Calculations on InMe3 adsorbed on bare Ge(100), with buckled dimers (p(2×2)) (coverage 0.78 per nm², reacted: split into InC2H6 (on Ge) and CH3 (on Ge), 1 In-C bond opened) with ωB97M-V//r²SCAN+rVV10 (remark: the same calculation in r2SCAN+rVV10 missed its lab check) yield a reactive adsorption energy from the gas (negative if exothermic) of -2.51 eV.
With ωB97M-V//ωB97X-D3(BJ), we obtain for the gas-phase dissociation CF3Cl⁻ (much stretched) → CF2Cl⁻ + F (remark: not checked against measurements) a dissociation energy at 0 K of 3.56 eV.
With DD-RSH-CAM, we obtain for a Cu-for-Al substitution in monoclinic YAl3N4 (space group No. 8) (an ordered alloy, on the 2a site with 4 N neighbours at a mean 1.96 Å) (remark: the carriers may be the host's own; a charge may not be stable; a further charge may be stable; this method missed its lab check) a highest stable charge of 4 e.
Calculations on cubic CoSi2 (space group No. 225) (fluorite-type structure, in tension along [100], other stresses relaxed) with r2SCAN meta-GGA (remark: run without spin, though a magnetic state lies lower at the highest stress; past the first instability in r2SCAN) yield a distance between the Si-Si neighbours that the load stretches most (at 15% tensile strain) of 3.055 Å, a distance between the Si-Si neighbours that the load stretches most (at 17.5% tensile strain) of 3.121 Å, a distance between the Si-Si neighbours that the load stretches most (at 20% tensile strain) of 3.188 Å, a distance between the Si-Si neighbours that the load stretches most (at 22.5% tensile strain) of 3.254 Å, a distance between the Si-Si neighbours that the load stretches most (at 25% tensile strain) of 3.320 Å and a distance between the Si-Si neighbours that the load stretches most (at 27.5% tensile strain) of 3.387 Å.
Calculations on the surface reaction cyclo[CH(O)CH2CHCHCHCHCH2CH](ads) → cyclo[C(O)CH2CHCHCHCHCH2CH](ads) + H(ads) on Cu(111) with optB88-vdW//rev-vdW-DF2 (remark: the same calculation in rev-vdW-DF2 missed its lab check) yield an activation barrier from the adsorbed reactant of 0.83 eV.
With DFT (PBEsol), we obtain for ZrO2 + 6.25 at.% In + 6.25 at.% Nb (cation basis), orthorhombic Pbca, antipolar (stress-free, one quasi-random Zr28In2Nb2O64 cell) (remark: not checked against measurements) a shortest edge of the pseudocubic cell of 5.016 Å, a middle edge of the pseudocubic cell of 5.070 Å and a longest edge of the pseudocubic cell of 5.243 Å.
Calculations on interstitial O in wurtzite GaN (in the lowest form on its migration path) with HSE06 hybrid DFT (remark: a rival form or path lies close; not checked against measurements) yield a lowest principal value of the elastic dipole (positive if it expands the crystal) (charge 0) of 7.0 eV, a middle principal value of the elastic dipole (positive if it expands the crystal) (charge 0) of 12.5 eV and a highest principal value of the elastic dipole (positive if it expands the crystal) (charge 0) of 19.2 eV.
With r²SCAN+rVV10, we obtain for anatase TiO2 with 2 Ge for Ti in 8 formula units (one quasi-random cell, stress-free, space group C2/m, the ideal anatase cell's axes a ≤ b) (remark: not checked against measurements) a lattice constant a of 3.741 Å, a lattice constant b of 3.754 Å, a lattice constant c of 9.490 Å, a volume per formula unit of 33.31 Å³ and a largest deviation of a cell angle from 90° of 0.2 degrees.
Calculations on the aqueous half-reaction [VO2Cl2]⁻ + H2O + H⁺ + e⁻ ⇌ [VOCl2(OH)(H2O)]⁻ with ωB97M-V/C-PCM//B3LYP-D4 with no outer waters (remark: the same calculation in ωB97M-V/SMD missed its lab check) yield a standard reduction potential vs SHE of 0.89 V.
Calculations on Ru_5 cluster on the clean IrO2(110) surface (lowest heaped or upright form) with r²SCAN+rVV10 (remark: may include a change of the surface itself; the thin slab distorts) yield a shortest Ru-Ru distance within the cluster of 2.23 Å, a shortest distance to a surface O atom of 2.01 Å, a net Bader charge on the cluster of 2.03 e, a net Hirshfeld spin moment on the cluster of 1.1 μB and an adhesion energy against the free cluster frozen in this shape (positive if bound) of 12.78 eV.
With rev-vdW-DF2, we obtain for Si(CH3)3(N(CH3)2) on W(110) (remark: this method missed its lab check) an adsorption energy (negative if bound) of -1.13 eV and a formation energy (against CH4(g), NH3(g), SiH4(g) and H2(g)) of 1.08 eV.
With r²SCAN+rVV10, we obtain for O-doped layered hexagonal Al0.75Sc0.25N, held flat, with O on 6.25% of anion sites and 2.08% of cation sites vacant for compensation (stress-free, one quasi-random Al35Sc12N45O3 cell) a mean Bader charge of Al of 2.52 e, a mean Bader charge of Sc of 1.89 e, a mean Bader charge of N of -2.35 e and a mean Bader charge of O of -1.63 e.
Calculations on the gas-phase dissociation Zr(OMe)4(NH3) → Zr(OMe)3(NH3) + OCH3 with ωB97M-V//ωB97X-D3(BJ) (remark: not checked against measurements) yield a bond dissociation energy at 0 K of 4.82 eV.
With RPBE, we obtain for cubic Au (space group No. 225) (in tension along [100], other stresses relaxed) (remark: not checked against measurements; in r2SCAN an instability sets in before the peak) an engineering tensile strain at the peak stress of 30 %.
With r2SCAN meta-GGA, we obtain for V_O defect in amorphous In-Zn oxide, In/Zn = 1/3 (153-atom sample no. 5) (remark: a learned potential made the glass; not checked against measurements) a mean energy over all O sites, relative to the most stable form found (charge +2, each only locally relaxed) of 1.26 eV and a standard deviation of the energy over all O sites (charge +2, each only locally relaxed) of 0.54 eV.
Calculations on N on O's site in amorphous In-Ga-Zn oxide (In:Ga:Zn = 2:2:1) (at an O site originally bonded to Ga at 1.83 Å, Ga at 1.87 Å, In at 2.19 Å) with HSE06 hybrid DFT (remark: a learned potential made the glass; not checked against measurements, and a related check on crystals missed; a single hole may be bound too weakly; one site in one model) yield an effective correlation energy U of 0.15 eV.
With r²SCAN+rVV10, we obtain for one Sc atom on free-standing pristine monolayer 1H-WS2 (where it lands) (remark: this method missed its lab check) a distance from the sheet's mid-plane of 3.32 Å.
Calculations on the impurity-diffusion jump of one iridium atom into a neighboring aluminum vacancy in cubic Al (space group No. 225) (2.83 Å jump with fractional vector 0, 0.5, 0.5) with RPBE + a wind-force scattering model (remark: the same calculation in r2SCAN missed its lab check) yield an electron-wind coefficient K, the wind's effective charge times the resistivity (negative if pushed along the electron flow) (current along the jump) of -680 μΩ cm.
Calculations on a Hf atom (bonded to 5 O at 1.88 to 2.15 Å; bonded to the added O; 3.4 Å into the amorphous HfO2 from the electrode's outer plane) at interstitial O (4.3 Å into the amorphous HfO2 from the electrode's outer plane) in a stack of amorphous HfO2 between TiN(001) electrodes with 5.2 more O per nm² with PBEsol ΔSCF on r²SCAN geometries (remark: atoms' shifts narrowly missed their lab check; one small model of the interface; the stack has a lower, rebuilt form; includes a wider rearrangement of the stack; atoms move off their sites; the shift's zero is unsure by a few tenths of an eV; the frozen core made Hf's shifts 21% too large in test molecules) yield a core-level Hf 4f binding-energy shift (relative to the mean line 3 to 5.5 Å from the metal in the amorphous HfO2 without the defect) of -0.56 eV, an initial-state part of the Hf 4f shift (relative to the mean line 3 to 5.5 Å from the metal in the amorphous HfO2 without the defect) of -0.68 eV and a final-state (screening) part of the Hf 4f shift (relative to the mean line 3 to 5.5 Å from the metal in the amorphous HfO2 without the defect) of 0.12 eV.
Calculations on the etch step (*O)SiF3 + CF2(g) → SiF3-CF2-*O (CF2 inserting into the Si-O back bond; once the site has reacted with 1 HF) on (0001) face of alpha-quartz SiO2 bearing 9.7 fluorine atoms per square nanometer (1.44 nm² cell) with transition-state theory on rev-vdW-DF2//r²SCAN+rVV10 (remark: r2SCAN+rVV10 missed its lab check on barriers) yield a log10 of the rate of crossing the barrier in s⁻¹ (from the gas at 1 Torr, per free site, 25 °C) of -15.8, a log10 of the rate of crossing the barrier in s⁻¹ (from the gas at 1 Torr, per free site, 250 °C) of -8.9, a log10 of the rate of crossing the barrier in s⁻¹ (from the gas at 1 Torr, per free site, 600 °C) of -5.1, a log10 of the rate constant of crossing the barrier in s⁻¹ (from the adsorbed state, 25 °C) of -8.3 and a log10 of the rate constant of crossing the barrier in s⁻¹ (from the adsorbed state, 250 °C) of -0.5.
Calculations on the gas-phase reaction B(OiPr)3 + H2O → B(OH)(OiPr)2 + iPrOH with transition-state theory on ωB97M(2)//PBE0-D3(BJ) (remark: not checked against measurements; the barrier from the reactants' complex may be much higher) yield a log10 of the rate per molecule in s⁻¹ under 100 Pa of the co-reactant (200 °C) of -8.4, a log10 of the rate per molecule in s⁻¹ under 100 Pa of the co-reactant (300 °C) of -6.5 and a log10 of the rate per molecule in s⁻¹ under 100 Pa of the co-reactant (400 °C) of -5.2.
With HSE06 + one-dimensional multiphonon theory, we obtain for a Li-for-Hf substitution in monoclinic HfO2 (space group No. 14) (net spin 2 μB at charge +1 and 1 μB at charge 0) (remark: the same atoms are lower as another defect; the host also self-traps holes; from an extrapolated curve; near or past the s-wave limit, so it only shows fast capture; such values missed their lab check badly, and real capture can be far faster) a direct multiphonon capture cross-section at 300 K (hole capture at charge 0) of 7.7e-16 cm², a direct multiphonon capture cross-section at 150 K (hole capture at charge 0) of 3.3e-16 cm², a direct multiphonon capture cross-section at 450 K (hole capture at charge 0) of 1.3e-15 cm², a direct multiphonon capture coefficient at 300 K (hole capture at charge 0) of 5.1e-09 cm³/s and an activation energy of the capture cross-section near 300 K (hole capture at charge 0) of 0.04 eV.
Calculations on the elementary step CH3OH* → CH2OH* + H* on β-Mo2N(001) (Mo/N termination) with r²SCAN+rVV10//rev-vdW-DF2 (remark: the same calculation in rev-vdW-DF2 missed its lab check) yield an activation barrier from the adsorbed reactant of 0.82 eV and an energy of the transition state relative to the gas-phase reactant of -0.28 eV.
Calculations on a surface Ru atom (bonded to 6 Al and 4 Ru, and to O of the adsorbate; level with the adsorbate-free surface's top heavy atom) beside intact adsorbed acetic acid on bare (110) face of RuAl (coverage 1.00 per nm²) with r²SCAN+rVV10 yield a shortest bond length Ru-Al of 2.52 Å, a longest bond length Ru-Al of 2.67 Å, a shortest bond length Ru-Ru of 2.90 Å, a longest bond length Ru-Ru of 3.00 Å and a bond length Ru-O (to the adsorbate) of 2.25 Å.
With r²SCAN+rVV10, we obtain for one Ne atom on free-standing monolayer 1H-MoS2 with one Mo vacancy (at the transition state for passing through) a deformation energy of the sheet of 1.19 eV and a net spin moment of 0.00 μB.
With LAK on r²SCAN geometries, we obtain for a Zn atom (neighbours O at 1.92, 1.95 and 1.99 Å; H at 1.71 Å; nearest metal In at 3.21 Å; 1.71 Å from the defect) at interstitial H (charge -1; as H on metal; nearest metals Zn at 1.7 Å, In at 1.9 Å, In at 2.9 Å, Zn at 3.1 Å and In at 3.5 Å) in amorphous In-Ga-Zn-O (In:Ga:Zn = 5:1:3) (remark: such values missed their lab check; a learned potential made the glass; usually not the lowest form at this charge; includes a lasting rearrangement of the glass) a quadrupole coupling C_Q of ⁶⁷Zn of -13.4 MHz and a field-gradient asymmetry η of 0.76.
Calculations on O-site vacancy in amorphous quaternary In–Ga–Zn–O, In:Ga:Zn = 4:1:1 (174-atom sample no. 1) with r2SCAN meta-GGA (remark: a learned potential made the glass; not checked against measurements; the RPA puts such levels lower in energy; corrected for the glass's own relaxation) yield a transition level below conduction band (+2/0, between each charge's most stable site) of -0.76 eV.
With PBE0-D3(BJ)/SMD//B3LYP-D4 with no outer waters, we obtain for the aqueous equilibrium [Ru(NH2OH)2(H2O)4]³⁺ + NH2OH ⇌ [Ru(NH2OH)3(H2O)3]³⁺ + H2O (ligand, in any protonation state: hydroxylamine) (remark: the same calculation in ωB97M-V/SMD missed its lab check; the method's mean absolute error on like measurements is 8.8 log units) a log10 of the binding constant at 25 °C of 9.2.
Calculations on a pair made of a Ga-for-In substitution and a N-for-O substitution in bixbyite In2O3 (space group No. 206) (charge -1, C1 symmetry, local vibrational mode: the only one) with r2SCAN meta-GGA (remark: its lab check passed, but had no case like this) yield an isotope shift of the harmonic wavenumber (¹⁵N in place of ¹⁴N at the defect's N) of -18.9 cm-1.
With PBE0-D3(BJ)/SMD//B3LYP-D4, we obtain for the breaking of the Sn-O bond in a cluster model of SnO2, Sn(OH)3-OSn(OH)3, on reaction with HF2⁻ in the aqueous phase (1 further explicit water, etchant at 1 mol/L, a path on which the metal first binds the new group) (remark: this method missed its lab check; the change with temperature is unreliable; the metal has fewer neighbors than in many solids, so may react far more easily than its film; the metal may hold too few waters; with so few waters the separated reactants lie too high, so the etchant seems too reactive; ωB97M-V's barriers on metals are below measured ones; forms with a further bridge, which can be much lower, were left out) a log10 of the Eyring rate per bond in s⁻¹ (80 °C, 1 mol/L of etchant) of 6.5.
With B2GP-PLYP-D3(BJ)//ωB97X-D3(BJ), we obtain for electron-impact cracking of HfCl4(CO) gas to HfCl4⁺ + CO + 2e⁻ (remark: not checked against measurements) a thermochemical threshold energy at 0 K of 11.70 eV.
Calculations on polar Pca2₁ Hf0.5Zr0.5O2 with cation-site fractions of 6.25% Al and 3.12% W (stress-free, one quasi-random Zr15Hf14Al2WO64 cell, single domain, axis 1 the long one and 3 along the polarization as counted from fluorite) with DFT (PBEsol) (remark: not checked against measurements) yield a piezoelectric constant d33,f of a clamped film (along c) of -4.88 pm/V.